[DFT-PBEsol] NaLaZr2O6 in Cm: shortest distance from Zr to another atom = 2.024 Å
[DFT-PBEsol] ordered Hf0.5Zr0.5O2 in Pc: shortest distance from Zr to another atom = 2.032 Å
[r2SCAN+D3(BJ)] ZrSe2 in P21/c: shortest distance from Zr to another atom = 2.630 Å
[DFT-PBE] N2OZr2 in P21/m, starting from the P21/m structure: shortest distance from Zr to another atom = 2.020 Å